Relaxed structures from a DFT study of these cases:
- an O vacancy with 2 N in place of 2 O beside it near the interface of amorphous Al2O3 on amorphous InGa3Zn2O8
- an O vacancy near the interface of amorphous Al2O3 on amorphous InGa3Zn2O8

They can include metastable forms and reference structures, such as a clean host or a free molecule. Learned potentials proposed many of the starting structures, and made any amorphous part.

A periodic cell (Al52Ga30In10N2O155Zn20, charge +5, net moment 1 μB), relaxed in r2SCAN:
269
Lattice="11 0 0 0 11 0 0 0 25.3497" pbc="T T T"
Ga 8.319 3.932 0.215
O 7.876 9.464 0.199
O 0.28 9.959 0.292
In 2.506 3.918 0.414
O 5.495 7.184 0.401
Zn 7.478 0.388 0.653
Zn 3.648 0.69 0.658
Ga 5.524 5.271 0.902
Ga 9.578 9.163 0.923
Ga 3.435 7.345 0.955
O 8.909 5.517 1.055
O 5.865 3.274 1.191
O 3.667 5.474 1.168
In 10.957 6.236 1.208
O 1.523 7.758 1.192
O 3.011 2.306 1.639
O 8.966 2.879 1.636
Zn 10.893 2.943 1.672
O 3.262 10.16 1.74
O 0.379 1.069 1.783
Zn 1.425 9.7 1.914
O 6.234 0.389 2.164
O 8.962 10.604 2.167
O 0.764 4.529 2.29
O 9.82 7.832 2.292
Ga 5.981 2.129 2.59
O 5.974 5.562 2.731
Zn 8.245 6.443 2.652
O 3.952 7.832 2.718
O 7.179 8.056 2.907
Ga 10.281 0.451 3.129
Zn 8.588 3.699 3.271
Ga 5.608 7.303 3.35
Ga 2.734 1.992 3.398
Ga 3.829 9.938 3.445
In 7.258 10.039 3.427
O 0.309 9.859 3.596
O 4.56 2.557 3.796
Zn 4.65 4.605 3.752
O 0.806 6.74 3.922
O 7.171 2.467 3.989
Ga 10.585 8.121 3.956
Ga 1.188 4.835 4.053
Zn 2.67 7.167 4.096
O 2.792 0.364 4.181
O 8.627 5.299 4.236
O 9.904 1.831 4.342
O 5.39 9.801 4.402
O 1.691 2.974 4.519
O 3.041 5.281 4.638
O 2.91 8.88 4.941
Zn 1.53 10.266 5.11
O 8.44 10.688 5.067
Ga 8.2 1.536 5.244
O 5.284 7.205 5.174
Ga 5.378 2.484 5.485
O 5.728 4.293 5.529
O 9.917 8.059 5.65
O 0.42 4.676 5.803
Zn 10.549 2.936 5.857
Ga 4.557 8.787 5.872
In 7.616 5.061 6.056
O 6.543 1.273 6.262
Zn 4.579 5.845 6.315
In 2.315 3.799 6.459
Zn 10.613 6.328 6.456
O 8.614 2.907 6.556
O 3.918 2.372 6.666
O 0.477 10.224 6.717
In 8.993 9.589 6.767
O 4.385 10.362 6.956
O 9.002 5.801 7.345
O 6.97 9.167 7.282
Ga 6.152 10.793 7.298
O 0.79 2.381 7.424
Zn 1.5 0.581 7.54
O 6.145 5.852 7.61
O 1.097 6.986 7.551
O 4.057 7.872 7.608
O 3.485 5.003 7.715
Ga 0.645 8.687 7.836
O 8.676 0.303 8.325
Ga 4.256 1.821 8.36
In 7.819 2.242 8.469
Ga 3.638 9.541 8.502
Zn 2.674 6.583 8.648
In 6.037 7.7 8.648
O 9.926 8.908 8.612
O 2.943 0.658 8.827
O 5.933 1.042 8.767
Ga 5.233 4.74 8.852
Zn 8.889 4.98 9.001
O 1.889 9.335 8.985
Ga 0.234 2.558 9.197
O 7.013 4.059 9.393
O 9.523 3.117 9.605
O 4.37 3.184 9.599
O 5.114 9.381 9.599
O 1.445 3.817 9.822
O 4.689 6.178 9.924
O 0.068 0.834 10.009
O 7.55 7.259 10.004
Ga 9.284 7.803 9.975
Ga 9.446 10.835 9.955
O 9.97 6.128 10.205
Zn 1.767 10.921 10.302
Zn 5.568 10.997 10.382
O 1.967 6.748 10.678
Ga 2.949 3.249 10.756
Zn 7.279 5.557 10.988
O 8.146 0.84 11.086
In 0.561 5.299 11.15
O 9.576 9.322 11.143
O 2.753 9.76 11.412
O 2.492 1.648 11.556
Ga 4.316 6.146 11.716
In 9.186 2.647 11.768
Ga 2.081 8.172 11.862
O 3.447 4.479 12.087
O 5.372 0.431 12.185
O 0.121 3.477 12.191
O 8.338 4.483 12.211
O 6.067 6.303 12.343
Zn 3.546 0.007 12.618
Ga 7.157 0.267 12.648
Ga 1.064 1.569 12.777
O 3.533 7.427 12.8
Ga 9.816 8.848 12.929
O 8.766 7.273 13.016
O 10.222 1.211 13.085
O 0.602 8.23 13.092
O 10.925 5.703 13.422
Ga 6.929 7.575 13.365
O 7.268 9.547 13.507
O 1.848 0.086 13.621
Al 8.942 5.394 13.606
Zn 3.514 3.636 13.779
N 5.542 2.915 13.855
O 1.629 2.814 14.039
N 6.615 2.774 14.041
Al 0.257 4.023 14.008
Al 0.543 7.038 14.435
Al 3.827 7.525 14.546
O 9.571 3.898 14.586
O 9.782 9.83 14.562
Ga 9.855 0.739 14.832
O 7.683 5.931 14.831
O 5.73 7.632 14.808
O 4.242 5.761 15.045
O 3.473 9.309 15.019
O 2.127 6.899 15.127
Al 2.125 10.536 15.244
Al 7.529 9.884 15.256
Al 5.965 5.971 15.607
O 3.304 3.558 15.703
O 0.981 4.457 15.697
O 10.326 7.282 15.708
O 8.261 0.391 15.821
Al 2.591 5.318 15.804
Al 1.641 2.602 15.903
O 10.77 1.947 15.951
O 2.482 1.048 16.099
O 8.28 8.564 16.239
Al 10.195 9.012 16.235
O 0.844 9.735 16.168
Al 8.665 6.683 16.289
O 6.029 9.824 16.26
Al 9.677 3.435 16.372
Al 4.327 9.501 16.555
O 5.845 4.451 16.684
O 8.023 2.722 16.937
O 8.966 5.032 16.919
Al 4.31 3.752 17.114
O 6.966 6.616 17.135
O 4.585 7.852 17.223
Al 6.489 8.338 17.152
Al 7.947 1.064 17.498
Al 7.402 4.258 17.485
O 3.078 5.255 17.614
O 3.17 10.243 17.568
O 1.709 2.736 17.788
O 4.396 2.259 17.935
Al 1.469 9.635 17.92
Al 2.879 1.066 17.977
O 10.263 3.376 18.139
O 1.752 7.885 18.139
O 10.481 9.094 18.168
O 9.497 0.717 18.349
Al 3.339 7.125 18.287
O 6.546 0.503 18.376
O 0.389 5.644 18.443
O 1.135 0.32 18.509
Al 0.012 1.817 18.493
Al 1.576 4.392 18.483
O 9.252 6.833 18.693
O 7.129 8.588 18.731
Al 9.69 4.984 18.855
Al 0.051 7.367 18.853
Al 7.503 6.83 19.049
O 7.658 4.845 19.113
Al 5.291 1.506 19.349
Al 9.617 10.246 19.372
O 3.551 0.818 19.719
O 4.844 9.268 19.735
Al 6.506 9.999 19.767
O 3.699 6.78 19.93
O 6.163 2.932 20.149
O 0.609 1.975 20.192
O 2.112 4.297 20.169
O 6.185 6.475 20.157
O 8.192 10.287 20.329
Al 1.158 0.226 20.424
O 2.098 9.672 20.356
Al 6.303 4.706 20.587
O 9.946 4.823 20.61
O 0.336 7.446 20.589
O 5.927 0.508 20.743
Al 3.793 10.261 20.761
O 10.63 10.393 20.756
Al 5.148 7.791 20.912
Al 3.134 5.536 21.002
Al 1.415 3.049 21.284
O 4.553 4.583 21.444
Al 6.809 1.851 21.53
Al 1.794 8.203 21.524
O 6.504 8.863 21.496
Al 0.186 5.863 21.567
O 8.462 2.461 21.935
O 3.641 8.528 21.883
O 7.348 4.941 22.043
O 1.941 6.344 22
Al 7.865 9.781 21.998
Al 9.036 4.298 22.12
O 1.224 0.437 22.199
O 2.788 2.507 22.284
O 0.49 4.039 22.379
O 4.042 0.016 22.479
Al 10.798 10.284 22.589
Al 4.276 3.357 22.674
O 9.882 6.067 22.767
O 5.204 6.776 22.799
O 9.303 9.141 22.761
O 7.328 0.27 22.916
O 5.771 2.452 22.859
O 0.94 8.897 23.013
Al 2.628 0.878 23.064
Al 6.634 5.911 23.355
Al 8.706 1.634 23.518
Al 4.285 8.128 23.482
Al 5.543 10.983 23.471
Al 9.353 7.529 23.552
O 10.151 0.616 23.857
O 9.356 3.713 23.934
O 7.654 7.226 23.982
Al 0.113 4.018 24.082
O 5.51 9.299 24.087
O 4.141 3.56 24.416
O 2.958 8.05 24.611
O 2.183 0.581 24.699
O 6.627 4.695 24.727
Al 5.798 2.687 24.767
Al 1.132 8.446 24.775
O 5.24 0.947 24.925
O 7.625 2.058 24.89
O 0.983 5.238 24.972
O 10.364 7.757 24.984
Al 6.664 8.309 25.021
O 0.625 2.665 25.098
Al 0.495 0.814 25.258

A periodic cell (Al52Ga30In10N2O155Zn20, charge +6), relaxed in r2SCAN:
269
Lattice="11 0 0 0 11 0 0 0 25.3497" pbc="T T T"
O 7.846 9.421 0.232
Ga 8.329 3.897 0.263
O 0.285 9.953 0.298
In 2.513 3.918 0.429
Zn 7.332 0.321 0.562
Zn 3.649 0.684 0.662
O 5.586 7.204 0.679
Ga 5.531 5.236 0.939
Ga 9.572 9.151 0.937
Ga 3.452 7.349 0.979
O 8.957 5.471 1.101
O 5.836 3.207 1.207
O 3.679 5.476 1.179
In 10.981 6.224 1.202
O 1.53 7.744 1.211
O 3.018 2.295 1.65
O 8.966 2.833 1.668
Zn 10.897 2.942 1.664
O 3.293 10.136 1.737
O 0.396 1.071 1.774
Zn 1.453 9.68 1.9
O 6.225 0.339 2.188
O 8.973 10.543 2.21
O 0.799 4.51 2.293
O 9.844 7.808 2.31
Ga 5.971 2.081 2.607
Zn 8.303 6.417 2.69
O 5.992 5.468 2.781
O 3.947 7.826 2.768
Ga 10.304 0.425 3.095
O 7.239 7.992 3.083
Zn 8.578 3.662 3.291
Ga 5.624 7.234 3.292
Ga 2.741 1.973 3.402
Ga 3.862 9.906 3.441
In 7.272 10.002 3.439
O 0.342 9.843 3.581
O 4.564 2.535 3.83
Zn 4.66 4.573 3.816
O 7.148 2.413 4.037
O 0.817 6.706 3.966
Ga 10.624 8.115 3.962
Ga 1.187 4.803 4.066
Zn 2.685 7.128 4.141
O 2.846 0.346 4.176
O 9.922 1.768 4.336
O 8.668 5.247 4.273
O 1.682 2.924 4.541
O 5.398 9.838 4.473
O 3.041 5.226 4.7
O 2.9 8.855 4.968
O 5.26 7.158 5.142
Zn 1.552 10.283 5.07
O 8.39 10.656 5.141
Ga 8.239 1.503 5.245
Ga 5.409 2.449 5.5
O 5.748 4.251 5.611
O 10.034 8.102 5.704
Zn 10.63 2.855 5.835
O 0.443 4.631 5.826
Ga 4.559 8.736 5.836
In 7.666 4.997 6.087
O 6.577 1.291 6.386
Zn 4.626 5.835 6.371
Zn 10.614 6.281 6.434
O 8.688 2.861 6.533
In 2.36 3.793 6.457
O 3.913 2.294 6.677
O 0.561 10.305 6.7
In 8.975 9.569 6.808
O 4.301 10.271 7.034
O 6.958 9.177 7.345
Ga 6.069 10.761 7.279
O 9.031 5.787 7.383
Zn 1.696 0.605 7.468
O 0.829 2.357 7.46
O 1.14 6.975 7.462
O 6.218 5.84 7.628
O 4.104 7.704 7.589
Ga 0.661 8.684 7.661
O 3.546 4.945 7.798
Ga 4.282 1.823 8.389
In 7.843 2.158 8.392
O 8.812 0.298 8.451
O 10.003 8.852 8.543
Ga 3.639 9.268 8.488
Zn 2.591 6.469 8.597
In 6.126 7.653 8.668
O 5.875 0.904 8.819
Ga 5.374 4.684 8.872
O 1.885 9.315 8.895
O 2.862 0.864 9.003
Zn 8.913 4.924 9.031
Ga 0.31 2.543 9.229
O 7.114 3.922 9.257
O 9.583 3.061 9.625
O 4.503 3.162 9.635
O 5.015 9.164 9.694
O 1.512 3.823 9.841
Ga 9.399 7.811 9.931
O 5.131 6.035 10.129
O 7.645 7.381 10.051
Ga 9.501 10.926 10.105
O 10.036 6.12 10.198
Zn 1.694 10.775 10.188
Zn 5.18 10.889 10.327
O 0.143 0.93 10.35
O 2.084 6.75 10.646
Ga 3.052 3.302 10.71
Zn 7.244 5.773 11.067
O 9.68 9.358 11.136
O 8.133 0.855 11.205
In 0.638 5.324 11.151
O 2.77 9.792 11.368
In 9.151 2.769 11.746
Ga 4.433 6.145 11.838
O 2.693 1.904 11.899
Ga 2.181 8.166 11.866
O 5.292 0.393 12.145
O 3.463 4.54 12.083
O 0.119 3.514 12.172
O 8.303 4.583 12.208
Ga 7.033 10.997 12.352
Zn 3.424 0.056 12.638
Ga 0.906 1.566 12.644
O 6.131 6.38 12.558
O 3.636 7.504 12.819
Ga 9.947 8.874 12.919
O 8.831 7.368 13.01
O 10.058 1.283 13.085
O 0.69 8.197 13.079
O 10.904 5.721 13.437
O 1.658 0.057 13.527
Zn 3.168 3.298 13.489
Ga 7.053 7.604 13.543
Al 8.971 5.457 13.618
O 7.25 9.684 13.568
Al 0.214 4.036 14.017
N 6.614 1.91 14.096
O 1.389 2.685 14.071
Al 0.577 7.029 14.468
O 9.821 9.861 14.522
O 9.533 3.905 14.585
Al 3.859 7.59 14.599
Ga 9.893 0.745 14.838
O 7.751 6.045 14.835
N 5.89 2.188 14.865
O 4.329 5.852 15.035
O 5.828 7.748 14.961
O 3.459 9.414 14.972
O 2.18 6.91 15.089
Al 2.057 10.58 15.161
Al 7.48 9.943 15.333
O 3.371 3.523 15.429
O 1.06 4.472 15.626
Al 6.021 5.963 15.56
Al 2.718 5.306 15.737
O 10.353 7.319 15.731
O 8.29 0.418 15.831
Al 1.574 2.618 15.892
O 2.47 1.081 16.012
O 10.728 1.948 16.001
O 0.805 9.809 16.133
O 8.259 8.591 16.21
Al 10.171 9.05 16.21
O 5.978 9.925 16.284
Al 4.719 3.163 16.429
Al 9.629 3.418 16.379
Al 8.716 6.734 16.444
O 5.953 4.354 16.458
Al 4.27 9.615 16.55
O 8.949 5.018 16.894
O 7.983 2.723 16.953
Al 6.347 8.287 17.027
O 6.896 6.566 17.129
O 4.47 7.932 17.131
Al 7.999 1.079 17.533
Al 7.391 4.294 17.48
O 2.913 5.438 17.507
O 3.112 10.318 17.567
O 4.506 2.076 17.688
O 1.733 2.773 17.743
Al 2.847 1.121 17.943
Al 1.413 9.713 17.866
O 10.239 3.387 18.125
Al 3.218 7.124 18.148
O 1.674 7.985 18.119
O 10.429 9.154 18.131
O 6.6 0.515 18.382
O 9.507 0.754 18.401
Al 1.635 4.484 18.395
O 0.346 5.676 18.44
O 1.117 0.359 18.525
Al 0.01 1.855 18.52
O 9.179 6.883 18.498
O 6.985 8.567 18.63
Al 9.682 5 18.82
Al 0.028 7.415 18.811
Al 7.417 6.841 19.013
O 7.623 4.885 19.102
Al 5.317 1.562 19.28
Al 9.612 10.264 19.386
O 4.776 9.388 19.641
O 3.546 1.012 19.654
Al 6.485 10.02 19.667
O 3.657 6.824 19.789
O 6.158 2.929 20.144
O 2.114 4.329 20.103
O 0.608 2.006 20.201
O 6.127 6.493 20.167
O 8.154 10.222 20.292
Al 1.13 0.26 20.476
O 2.194 9.801 20.485
Al 6.257 4.717 20.608
O 9.891 4.9 20.575
O 0.289 7.524 20.552
O 5.809 0.494 20.685
Al 5.037 7.897 20.668
Al 3.886 10.52 20.688
O 10.62 10.393 20.769
Al 3.119 5.593 20.914
Al 1.433 3.106 21.251
O 4.521 4.636 21.416
O 6.416 8.822 21.43
Al 0.147 5.923 21.523
Al 1.823 8.248 21.519
Al 6.763 1.791 21.578
O 8.439 2.445 21.931
O 1.894 6.355 21.917
O 3.692 8.302 21.872
Al 7.783 9.73 21.969
Al 9.034 4.303 22.087
O 7.339 4.934 22.051
O 1.152 0.502 22.247
O 2.783 2.544 22.28
O 0.434 4.046 22.332
O 4.001 0 22.483
Al 10.758 10.289 22.612
Al 4.259 3.432 22.691
O 7.189 0.225 22.83
O 9.874 6.066 22.769
O 9.247 9.139 22.754
O 5.75 2.512 22.858
O 0.932 8.908 23.014
Al 2.598 0.908 23.066
O 5.12 6.489 23.303
Al 6.677 5.821 23.445
Al 4.28 7.976 23.486
Al 5.491 10.866 23.485
Al 8.792 1.768 23.556
Al 9.343 7.53 23.561
O 10.123 0.613 23.89
O 9.361 3.665 23.934
O 7.668 7.181 24.022
Al 0.128 4.021 24.054
O 5.492 9.191 24.085
O 4.134 3.522 24.448
O 2.959 8.056 24.637
O 2.192 0.589 24.708
Al 5.795 2.65 24.764
O 6.693 4.632 24.818
Al 1.139 8.445 24.778
O 5.271 0.877 24.927
O 7.62 2.023 24.884
O 0.996 5.233 24.958
O 10.364 7.757 24.989
O 0.621 2.667 25.088
Al 6.648 8.237 25.056
Al 0.498 0.809 25.258

A periodic cell (Al52Ga30In10N2O155Zn20, charge +4, net moment 2 μB), relaxed in r2SCAN:
269
Lattice="11 0 0 0 11 0 0 0 25.3497" pbc="T T T"
Ga 8.375 3.893 0.22
O 7.865 9.411 0.226
O 0.29 9.934 0.288
In 2.523 3.9 0.427
Zn 7.488 0.348 0.687
Zn 3.653 0.671 0.667
O 5.612 7.192 0.708
Ga 9.584 9.125 0.92
Ga 5.543 5.221 0.952
Ga 3.453 7.33 0.983
O 5.805 3.191 1.21
O 8.965 5.449 1.152
O 3.687 5.461 1.171
In 10.989 6.204 1.227
O 1.528 7.732 1.208
O 8.978 2.811 1.63
Zn 10.906 2.913 1.647
O 2.997 2.276 1.658
O 3.283 10.119 1.732
O 0.384 1.036 1.763
Zn 1.439 9.681 1.902
O 6.23 0.338 2.196
O 8.952 10.56 2.183
O 0.806 4.469 2.296
O 9.831 7.808 2.296
Ga 5.969 2.083 2.621
Zn 8.294 6.406 2.719
O 5.973 5.455 2.803
O 3.929 7.799 2.766
Ga 10.29 0.417 3.103
O 7.231 7.972 3.109
Zn 8.598 3.675 3.247
Ga 5.607 7.226 3.312
Ga 2.724 1.961 3.415
Ga 3.829 9.872 3.442
In 7.248 9.982 3.455
O 0.318 9.828 3.577
O 4.549 2.512 3.841
Zn 4.646 4.562 3.844
O 0.795 6.673 3.9
O 7.192 2.451 3.971
Ga 10.609 8.09 3.952
Ga 1.174 4.766 4.075
Zn 2.659 7.098 4.138
O 2.813 0.321 4.167
O 9.916 1.758 4.342
O 8.648 5.226 4.293
O 5.372 9.762 4.44
O 1.678 2.905 4.568
O 3.011 5.209 4.705
O 2.861 8.833 4.948
Zn 1.527 10.266 5.087
O 8.404 10.645 5.115
Ga 8.19 1.497 5.212
O 5.205 7.125 5.153
Ga 5.294 2.426 5.551
O 5.7 4.216 5.628
O 9.946 8.035 5.649
O 0.396 4.613 5.818
Zn 10.569 2.848 5.865
Ga 4.507 8.702 5.861
In 7.615 4.947 6.1
O 6.506 1.227 6.239
Zn 4.574 5.824 6.4
Zn 10.546 6.259 6.449
O 8.637 2.801 6.546
In 2.293 3.8 6.522
O 3.84 2.303 6.731
O 0.479 10.247 6.684
In 8.947 9.526 6.786
O 4.302 10.264 6.956
Ga 6.059 10.742 7.222
O 6.926 9.146 7.284
O 8.989 5.698 7.39
O 1.119 6.939 7.398
Zn 1.524 0.585 7.504
O 0.771 2.366 7.508
O 6.152 5.832 7.645
O 4.024 7.762 7.62
Ga 0.63 8.636 7.687
O 3.494 4.971 7.821
Ga 4.216 1.755 8.432
In 7.833 2.149 8.443
O 8.685 0.248 8.544
O 9.939 8.748 8.464
Ga 3.577 9.432 8.504
Zn 2.562 6.542 8.616
O 5.885 0.924 8.736
In 6.051 7.657 8.658
O 2.903 0.57 8.856
Ga 5.308 4.656 8.903
O 1.818 9.232 8.936
Zn 8.825 4.943 9.094
O 7.039 3.896 9.223
Ga 0.232 2.568 9.293
O 4.386 3.127 9.632
O 5.015 9.208 9.625
O 9.511 3.092 9.687
O 1.465 3.848 9.844
Ga 9.347 7.855 9.943
O 7.595 7.41 10.029
Ga 9.36 0.009 10.24
O 0.049 0.903 10.232
O 5.138 5.986 10.195
O 9.993 6.162 10.185
Zn 1.631 10.795 10.236
Zn 5.514 10.841 10.306
O 2.068 6.695 10.659
Ga 2.978 3.298 10.787
Zn 7.214 5.857 11.122
O 9.688 9.38 11.122
In 0.566 5.331 11.152
O 8.049 0.931 11.361
O 2.696 9.738 11.35
O 2.488 1.71 11.577
In 9.091 2.791 11.873
Ga 4.433 6.087 11.909
Ga 2.162 8.125 11.863
O 5.201 0.312 12.046
O 0.097 3.532 12.189
O 3.536 4.434 12.168
O 8.333 4.673 12.194
Zn 3.398 0.057 12.543
O 6.124 6.47 12.614
Ga 0.975 1.638 12.697
Ga 6.855 0.417 12.758
O 3.6 7.456 12.84
Ga 9.951 8.911 12.914
O 8.82 7.423 13.018
O 10.138 1.31 13.104
O 0.692 8.218 13.097
O 10.947 5.753 13.438
O 1.695 0.093 13.535
Ga 7.046 7.753 13.549
Al 9.004 5.496 13.624
O 7.213 9.775 13.628
Zn 3.682 3.21 13.664
N 6.523 1.955 13.907
O 1.626 2.805 13.999
Al 0.306 4.063 14.011
N 5.414 2.25 14.421
Al 0.608 7.054 14.484
O 9.857 9.888 14.508
O 9.601 3.945 14.567
Al 3.856 7.572 14.619
Ga 9.941 0.766 14.846
O 7.799 6.06 14.846
O 4.349 5.835 15.011
O 5.845 7.738 15.013
O 3.46 9.39 14.984
O 2.197 6.894 15.13
Al 2.091 10.591 15.144
Al 7.473 10.006 15.376
Al 6.056 5.905 15.511
O 3.38 3.561 15.627
O 1.05 4.468 15.673
O 10.373 7.35 15.734
Al 2.766 5.282 15.788
O 8.399 0.395 15.911
Al 1.698 2.66 15.865
O 2.51 1.079 16.003
O 10.814 1.988 15.956
O 0.82 9.84 16.123
Al 4.931 2.937 16.162
O 8.264 8.602 16.188
Al 10.169 9.086 16.189
O 5.978 9.937 16.319
Al 9.743 3.481 16.363
O 6.017 4.305 16.39
Al 8.724 6.756 16.397
Al 4.277 9.621 16.546
O 9.019 5.063 16.911
O 8.107 2.768 16.974
Al 6.33 8.253 16.968
O 6.917 6.541 17.122
O 4.456 7.937 17.137
Al 7.427 4.328 17.429
Al 8.095 1.133 17.54
O 2.865 5.494 17.549
O 4.613 2.031 17.595
O 3.142 10.334 17.579
O 1.78 2.751 17.761
Al 1.434 9.753 17.837
Al 2.929 1.158 17.901
O 10.373 3.452 18.122
O 1.672 8.041 18.145
O 10.423 9.194 18.115
Al 3.197 7.149 18.152
O 6.699 0.541 18.38
Al 1.593 4.488 18.374
O 9.572 0.823 18.455
Al 0.106 1.89 18.513
O 0.353 5.737 18.48
O 9.187 6.922 18.55
O 1.156 0.362 18.554
O 6.959 8.571 18.586
Al 9.696 5.04 18.821
Al 0.024 7.466 18.82
Al 7.423 6.862 18.981
O 7.634 4.899 19.079
Al 5.373 1.591 19.206
Al 9.651 10.297 19.378
O 3.623 1.056 19.622
Al 6.528 10.058 19.592
O 4.823 9.433 19.665
O 3.671 6.867 19.793
O 6.168 2.973 20.109
O 2.108 4.344 20.093
O 0.642 2.01 20.222
O 6.148 6.523 20.161
O 8.183 10.161 20.27
Al 1.15 0.268 20.486
O 2.252 9.84 20.529
Al 6.285 4.759 20.575
O 9.901 4.882 20.58
O 0.316 7.566 20.56
O 5.886 0.534 20.668
Al 5.056 7.926 20.667
Al 3.932 10.584 20.672
O 10.643 10.393 20.777
Al 3.128 5.605 20.88
Al 1.451 3.129 21.253
O 4.535 4.656 21.403
Al 6.748 1.894 21.505
Al 0.159 5.942 21.494
Al 1.862 8.255 21.518
O 6.417 8.802 21.501
O 1.909 6.354 21.902
O 3.717 8.276 21.891
Al 7.809 9.689 21.944
O 8.431 2.418 21.959
O 7.349 4.927 22.043
Al 9.059 4.3 22.12
O 1.168 0.497 22.268
O 2.805 2.545 22.273
O 0.449 4.05 22.343
O 4.049 0.019 22.474
Al 10.79 10.263 22.607
Al 4.272 3.451 22.681
O 9.892 6.108 22.724
O 9.271 9.119 22.741
O 5.765 2.522 22.847
O 7.273 0.187 22.882
O 0.962 8.897 23.021
Al 2.626 0.908 23.067
O 5.136 6.459 23.363
Al 8.616 1.47 23.481
Al 6.699 5.798 23.456
Al 4.303 7.954 23.497
Al 5.52 10.851 23.504
Al 9.355 7.523 23.556
O 10.1 0.547 23.877
O 9.36 3.812 23.942
O 7.686 7.161 24.039
Al 0.124 4.014 24.058
O 5.495 9.181 24.114
O 4.14 3.521 24.438
O 2.973 8.034 24.642
O 2.198 0.58 24.706
Al 5.798 2.638 24.77
O 6.705 4.607 24.831
Al 1.151 8.421 24.779
O 5.244 0.889 24.907
O 7.63 1.985 24.879
O 1.006 5.211 24.978
O 10.377 7.734 24.986
O 0.605 2.64 25.07
Al 6.662 8.223 25.069
Al 0.492 0.79 25.236
